Computed values

| Crystal | Symmetry | Case | Theory | Result |
|---|---|---|---|---|
| Zn3Mg4O7 | #166 | +3% strain along the [1-100] axis, no transverse cell relaxation | r²SCAN | mean distance to the nearest neighbour 2.122 Å; shortest distance from Zn to its first shell of neighbours 2.136 Å; longest distance from Zn to its first shell of neighbours 2.181 Å |
| ordered Cd0.5Zn0.5Al2O4 | #8 | +3.38% shear, axes [010] and [100] | GGA-PBEsol | mean distance to the nearest neighbour 1.912 Å; shortest distance from Zn to its first shell of neighbours 1.945 Å; longest distance from Zn to its first shell of neighbours 1.995 Å |
| rhombohedral perovskite NbKO3 | - | (0001) in-plane biaxial strain of +1.6%, no out-of-plane cell relaxation | GGA-PBE | mean distance to the nearest neighbour 2.068 Å; shortest distance from O to its first shell of neighbours 1.887 Å; longest distance from O to its first shell of neighbours 1.887 Å |
| V4CN3 | Cmmm | on the lattice of Nb4CN3 | GGA-PBEsol | mean distance to the nearest neighbour 2.135 Å; mean distance from the V site to its 6 nearest neighbours 2.203 Å |
| Bi8Te9 | R-3m | +2% biaxial strain in the (0001) plane, other dimensions held | r2SCAN+D3(BJ) | mean distance to the nearest neighbour 3.118 Å; shortest distance from Te to its first shell of neighbours 3.082 Å; longest distance from Te to its first shell of neighbours 3.295 Å |
| Nb2TiN3 | #123 | +1.12% shear, axes [110] and [001] | GGA-PBEsol | mean distance to the nearest neighbour 2.140 Å; longest distance from Ti to its first shell of neighbours 2.166 Å |
| ordered Mg2Ge0.5Si0.5O4 | #156 | +1.6% strain along the [0001] axis, no transverse cell relaxation | GGA-PBEsol | mean distance to the nearest neighbour 1.817 Å; shortest distance from Ge to its first shell of neighbours 1.740 Å; longest distance from Ge to its first shell of neighbours 1.793 Å |
| AuSbSeTe | #156 | at the lattice parameters of AgSbSeTe | GGA-PBE | mean distance to the nearest neighbour 2.942 Å; mean distance from the Au site to its 8 nearest neighbours 3.069 Å |